Computed values

r²SCAN run on BaRhSi2 (Cmcm) finished: imaginary part of the interband dielectric function at 0.5 eV = 40, imaginary part of the interband dielectric function at 0.75 eV = 31, imaginary part of the interband dielectric function at 1 eV = 23, imaginary part of the interband dielectric function at 1.25 eV = 18, imaginary part of the interband dielectric function at 1.5 eV = 13, imaginary part of the interband dielectric function at 2 eV = 8.8
r²SCAN run on SrMgZn2In (Imm2) finished: imaginary part of the interband dielectric function at 0.5 eV = 49, imaginary part of the interband dielectric function at 0.75 eV = 29, imaginary part of the interband dielectric function at 1 eV = 17, imaginary part of the interband dielectric function at 1.25 eV = 14, imaginary part of the interband dielectric function at 1.5 eV = 15, imaginary part of the interband dielectric function at 2 eV = 18
r2SCAN+rVV10 run on Hg2TeS (R3m) finished: imaginary part of the interband dielectric function at 3 eV = 6.4, imaginary part of the interband dielectric function at 5 eV = 9.8
r²SCAN run on antiperovskite MgCo3C (Pm-3m) finished: imaginary part of the interband dielectric function at 3 eV = 8.4, imaginary part of the interband dielectric function at 5 eV = 5.7
r²SCAN run on Mg4Au5In (P4/mmm) finished: imaginary part of the interband dielectric function at 3 eV = 3.6, imaginary part of the interband dielectric function at 5 eV = 2.8
r²SCAN run on Mg3HfRh4 (P4/mmm) finished: imaginary part of the interband dielectric function at 3 eV = 10, imaginary part of the interband dielectric function at 5 eV = 9.8
r²SCAN run on HfNiPdZn (F-43m) finished: imaginary part of the interband dielectric function at 0.5 eV = 66, imaginary part of the interband dielectric function at 0.75 eV = 68, imaginary part of the interband dielectric function at 1 eV = 33, imaginary part of the interband dielectric function at 1.25 eV = 12, imaginary part of the interband dielectric function at 1.5 eV = 7.5, imaginary part of the interband dielectric function at 2 eV = 9.1
r²SCAN run on W2Fe3Co (P63/mmc) finished: imaginary part of the interband dielectric function at 3 eV = 21, imaginary part of the interband dielectric function at 5 eV = 13
r²SCAN run on MgPt6Bi (P4/mmm) finished: imaginary part of the interband dielectric function at 0.5 eV = 27, imaginary part of the interband dielectric function at 0.75 eV = 29, imaginary part of the interband dielectric function at 1 eV = 36, imaginary part of the interband dielectric function at 1.25 eV = 45, imaginary part of the interband dielectric function at 1.5 eV = 39, imaginary part of the interband dielectric function at 2 eV = 33
r²SCAN run on Au6Zn2Ga (C2/m) finished: imaginary part of the interband dielectric function at 0.5 eV = 121, imaginary part of the interband dielectric function at 0.75 eV = 66, imaginary part of the interband dielectric function at 1 eV = 39, imaginary part of the interband dielectric function at 1.25 eV = 23, imaginary part of the interband dielectric function at 1.5 eV = 15, imaginary part of the interband dielectric function at 2 eV = 11
r²SCAN run on BaPtIn4 (Pmma) finished: imaginary part of the interband dielectric function at 0.5 eV = 26, imaginary part of the interband dielectric function at 0.75 eV = 36, imaginary part of the interband dielectric function at 1 eV = 44, imaginary part of the interband dielectric function at 1.25 eV = 43, imaginary part of the interband dielectric function at 1.5 eV = 36, imaginary part of the interband dielectric function at 2 eV = 25
r²SCAN run on La2Pd3AuP4 (P-4m2) finished: imaginary part of the interband dielectric function at 0.5 eV = 44, imaginary part of the interband dielectric function at 0.75 eV = 38, imaginary part of the interband dielectric function at 1 eV = 30, imaginary part of the interband dielectric function at 1.25 eV = 21, imaginary part of the interband dielectric function at 1.5 eV = 13, imaginary part of the interband dielectric function at 2 eV = 13
r²SCAN run on Y4ZnS3 (I4/mmm) finished: imaginary part of the interband dielectric function at 0.5 eV = 46, imaginary part of the interband dielectric function at 0.75 eV = 24, imaginary part of the interband dielectric function at 1 eV = 19, imaginary part of the interband dielectric function at 1.25 eV = 16, imaginary part of the interband dielectric function at 1.5 eV = 14, imaginary part of the interband dielectric function at 2 eV = 10
r²SCAN run on Y5Pd4Pt (P4/mmm) finished: imaginary part of the interband dielectric function at 3 eV = 5.2, imaginary part of the interband dielectric function at 5 eV = 12
r2SCAN+U run on MnIO2 (R-3m) finished: imaginary part of the interband dielectric function at 3 eV = 2.8, imaginary part of the interband dielectric function at 5 eV = 2.8
r²SCAN run on Mg6PdIn (P4/mmm) finished: imaginary part of the interband dielectric function at 3 eV = 6.4, imaginary part of the interband dielectric function at 5 eV = 1.9